Task: estimate the SOGGA result for Ca3InNi8 [R3m, #160] (at 5 GPa).
Answer: density of states within about 0.4 eV of the Fermi level 0.813 states/eV per atom

Task: estimate the RPA@r2SCAN result for RuPd3 [Pm-3m].
Answer: formation energy 0.2 eV per atom

Q: What does DFT-LDA give for Se8SnVW2 [P3m1, #156]?
A: The net magnetic moment is 0.1 μB per atom.

Task: estimate the DFT (PBEsol) result for AsGa4NP2 [Cm, #8] (+1.5% uniaxial strain along [001]).
Answer: energy relative to the unstrained cell 1.751 meV/atom and uniaxial stress, positive in tension 2.093 GPa